- bare Cu(111), ordered monolayer of the alcohol C18H38O (R-OH → RO* + ½ H2, R = octadecyl), 4.55 molecules per nm², 1 per cell: optB88-vdW on rev-vdW-DF2 geometries (remark: not checked against measurements) reaction energy per molecule (from the uncoated surface and the gas, negative if favourable) -2.35 eV